At the rev-vdW-DF2 level, the SiHCl3* → SiCl3* + H* step on CsCl-type RuSi(110) with Ru/Si termination and a tmm precoverage of 2.1 nm⁻² (0.97 nm² cell, tmm: trimethylenemethane) (remark: a lower path may have been missed) shows a Si-H distance in the transition state (breaking bond) of 1.57 Å, a magnitude of the transition state's imaginary frequency (rigid slab) of 78 cm-1, a net Bader charge on the adsorbate in the transition state of -0.10 e and a zero-point correction to the forward barrier of -0.03 eV.
At the rev-vdW-DF2 level, the loss of one H atom from adsorbed SiHCl3 to the Rh(100) surface, leaving SiCl3* and H* (remark: it probably has a faster way to split; the saddle is mainly another motion than the bond's breaking) shows a Si-H distance in the transition state (breaking bond) of 1.48 Å, a magnitude of the transition state's imaginary frequency (rigid slab) of 25 cm-1, a net Bader charge on the adsorbate in the transition state of 0.02 e and a zero-point correction to the forward barrier of 0.00 eV.
At the rev-vdW-DF2 level, the reaction SiHCl3* → SiCl3* + H* on Si-terminated IrSi(011) (axes b < a < c) precovered with 2.5 CH2CHCH2 per nm² (in-plane cell area 1.57 nm²) (remark: the saddle has no imaginary mode on a rigid slab) shows a Si-H distance in the transition state (breaking bond) of 2.35 Å, a net Bader charge on the adsorbate in the transition state of -0.47 e and a zero-point correction to the forward barrier of -0.07 eV.
According to rev-vdW-DF2, the cleavage of SiH2Cl2* into SiHCl2* and H* on the (100) face of Co/Si-terminated CoSi predosed with 0.6 iPr-dad per square nanometre (1.56 nm² cell, iPr-dad: 1,4-diisopropyl-1,4-diazabutadiene) has a Si-H distance in the transition state (breaking bond) of 2.67 Å, a magnitude of the transition state's imaginary frequency (rigid slab) of 382 cm-1, a net Bader charge on the adsorbate in the transition state of -0.48 e and a zero-point correction to the forward barrier of -0.07 eV.
At the rev-vdW-DF2 level, the reaction SiH2Cl2* → SiHCl2* + H* on Si-terminated PtSi(011) (axes b < a < c) precovered with 17.7 Pt per nm² (in-plane cell area 1.58 nm²) shows a Si-H distance in the transition state (breaking bond) of 1.56 Å, a magnitude of the transition state's imaginary frequency (rigid slab) of 73 cm-1, a net Bader charge on the adsorbate in the transition state of 0.09 e and a zero-point correction to the forward barrier of -0.02 eV.
According to rev-vdW-DF2, the dissociation of adsorbed SiH3OCH(CH3)2 into adsorbed SiH2OCH(CH3)2 and H on the Si/Ti-terminated Ti5Si3(0001) surface (remark: the saddle has no imaginary mode on a rigid slab; the program warned about an electronic state; the barrier may be too low, as DFT didn't follow the whole path; it probably has a faster way to split; the saddle is mainly another motion than the bond's breaking) has a Si-H distance in the transition state (breaking bond) of 2.21 Å, a net Bader charge on the adsorbate in the transition state of -1.21 e and a zero-point correction to the forward barrier of -0.05 eV.